Within HSE06 on r2SCAN geometries, a Zn atom (bonded to 4 O; 3.11 Å from the defect) at interstitial H (charge -1; as H on metal; nearest metals Ga at 1.6 Å, Zn at 2.0 Å, Zn at 2.8 Å, Zn at 2.9 Å and Zn at 3.1 Å) in amorphous oxide of Ga and Zn in the atomic ratio 1:5 (remark: such values missed their lab check; a learned potential made the glass; usually not the lowest form at this charge; includes a lasting rearrangement of the glass) is found to have a ⁶⁷Zn quadrupole coupling C_Q (eQV_zz/h) of 30.9 MHz. An O atom (bonded to 1 In and 3 Zn; 3.33 Å from the defect) at an O vacancy holding two H (charge +2; as one H on metal and a hydroxyl; the missing O was bonded to 2 In and 2 Zn; nearest metals Zn at 1.8 Å, Zn at 2.3 Å, In at 2.5 Å, In at 2.6 Å and Zn at 2.8 Å) in amorphous oxide of In and Zn in the atomic ratio 1:3 was studied in r²SCAN (remark: not checked against measurements; a learned potential made the glass; without the cell's charged background, about 0.2 eV higher per unit of positive charge; with the core hole its sign may differ), where its ΔE_B(O 1s, initial state) with respect to the pristine-film O average equals -0.37 eV and its O 1s binding energy shift in the initial-state approximation, relative to the same atom without the defect equals 0.15 eV.